Crystal, Space group, Case, Method, Result
N5 Ta2 W3, P-6m2, -, DFT-r2SCAN, density of electronic states g(E) within roughly 0.2 eV on either side of the Fermi level 0.379 states/eV per atom
Ag1 Au4 Ni1, P4/mmm, "+3% shear, axes [100] and [001]", DFT (LDA), density of electronic states g(E) within roughly 0.2 eV on either side of the Fermi level 0.419 states/eV per atom; strain-induced change in total energy 3.492 meV/atom; shear stress σ_s 2.395 GPa
Co1 Ni4 Pd1, P3m1, +1.2% axial strain in the [11-20] direction, SCAN+rVV10, density of electronic states g(E) within roughly 0.2 eV on either side of the Fermi level 0.896 states/eV per atom; near-E_F spin polarization -65.29 %; maximum local spin moment 1.990 μ_B
Cr1 Hf2 In1, P4/mmm, +1.6% axial strain in the [100] direction, DFT-HSE06, density of electronic states g(E) within roughly 0.2 eV on either side of the Fermi level 0.364 states/eV per atom; average Fermi velocity 4.604 10⁵ m/s; strain-induced change in total energy 2.671 meV/atom; applied uniaxial stress (σ > 0 for tension) 2.708 GPa